{"formula": "Li3Nb2VCo3Al3", "sg": "Imm2", "xc": "HSE06", "theoretical energy gap [eV]": 0.92}
{"formula": "IrPdGe", "sg": "P-62m", "xc": "TM", "heat of formation [eV/atom]": -0.31}
{"formula": "NiAgIn4", "sg": "P4/mmm", "xc": "r²SCAN", "electronic density of states near the Fermi level (within about 0.2 eV) [states/eV per atom]": 0.351}
{"formula": "CaAg2Se2", "sg": "P-3m1", "xc": "PBEsol", "stiffness matrix element C13 [GPa]": 42.51, "stiffness matrix element C33 [GPa]": 89.62, "stiffness matrix element C44 [GPa]": 25.61, "ν_H": 0.324, "longitudinal acoustic velocity (polycrystalline average) [km/s]": 3.876, "isotropic aggregate V_S [km/s]": 1.977}